Computed values

compound	space group	theory	E_vac − E_VBM [eV]
GaSBr(010) surface	Pmn2₁	r2SCAN+rVV10	6.88